Simulation summary

* Ba2Sc2O5 (barium scandium oxide) (space group P4/mmm), temperature: 300 K: r2SCAN meta-GGA a-axis κph within one 100 nm crystallite 2.8 W/mK, single-grain lattice thermal conductivity κl (b axis, 100 nm grain) 2.8 W/mK, κL along c in a single 100 nm grain 2.0 W/mK
* HgAl2S4 (mercury aluminum sulfide) (space group I-4), temperature: 300 K: r2SCAN meta-GGA a-axis κph within one 100 nm crystallite 1.5 W/mK, single-grain lattice thermal conductivity κl (b axis, 100 nm grain) 1.5 W/mK, κL along c in a single 100 nm grain 1.8 W/mK
* YScW2N6 (yttrium scandium tungsten nitride) (space group C2/c), temperature: 600 K: r2SCAN meta-GGA a-axis κph within one 100 nm crystallite 2.8 W/mK, single-grain lattice thermal conductivity κl (b axis, 100 nm grain) 2.2 W/mK, κL along c in a single 100 nm grain 4.0 W/mK
* AgCo2F6 (silver cobalt fluoride) (space group P-1), temperature: 300 K: r²SCAN+U a-axis κph within one 100 nm crystallite 2.1 W/mK, single-grain lattice thermal conductivity κl (b axis, 100 nm grain) 3.0 W/mK, κL along c in a single 100 nm grain 3.3 W/mK
* Nb2Al (space group P42/mnm), at 600 K: r2SCAN meta-GGA (remark: metallic, and in good metals electrons carry most of the heat; the lattice part leaves out scattering by electrons, so may be too high) a-axis κph within one 100 nm crystallite 4.5 W/mK, single-grain lattice thermal conductivity κl (b axis, 100 nm grain) 4.5 W/mK, κL along c in a single 100 nm grain 7.3 W/mK
* AuSbSe (space group Cm), temperature: 300 K: r²SCAN+rVV10 (remark: metallic, and in good metals electrons carry most of the heat; the lattice part leaves out scattering by electrons, so may be too high) a-axis κph within one 100 nm crystallite 1.4 W/mK, single-grain lattice thermal conductivity κl (b axis, 100 nm grain) 6.2 W/mK, κL along c in a single 100 nm grain 2.7 W/mK
* LaV(PO4)2 (space group C2), temperature: 600 K: r²SCAN+U a-axis κph within one 100 nm crystallite 1.5 W/mK, single-grain lattice thermal conductivity κl (b axis, 100 nm grain) 2.1 W/mK, κL along c in a single 100 nm grain 1.3 W/mK
* Ba3MgSb2O9 (space group P-3m1), temperature: 600 K: r2SCAN meta-GGA a-axis κph within one 100 nm crystallite 2.4 W/mK, single-grain lattice thermal conductivity κl (b axis, 100 nm grain) 2.4 W/mK, κL along c in a single 100 nm grain 2.1 W/mK
* Nb2O5 (niobium oxide) (space group P21/m), temperature: 300 K: r²SCAN+rVV10 a-axis κph within one 100 nm crystallite 3.9 W/mK, single-grain lattice thermal conductivity κl (b axis, 100 nm grain) 8.8 W/mK, κL along c in a single 100 nm grain 1.6 W/mK
* α-LaS2 (space group P21/c), at 600 K: r2SCAN meta-GGA a-axis κph within one 100 nm crystallite 1.2 W/mK, single-grain lattice thermal conductivity κl (b axis, 100 nm grain) 1.4 W/mK, κL along c in a single 100 nm grain 1.2 W/mK
* PdSeO3 (space group P21/m), temperature: 600 K: r²SCAN+rVV10 a-axis κph within one 100 nm crystallite 4.2 W/mK, single-grain lattice thermal conductivity κl (b axis, 100 nm grain) 4.2 W/mK, κL along c in a single 100 nm grain 1.3 W/mK
* La2MnZnAs2O2 (space group P-4m2), temperature: 300 K: r2SCAN meta-GGA a-axis κph within one 100 nm crystallite 6.4 W/mK, single-grain lattice thermal conductivity κl (b axis, 100 nm grain) 6.4 W/mK, κL along c in a single 100 nm grain 1.9 W/mK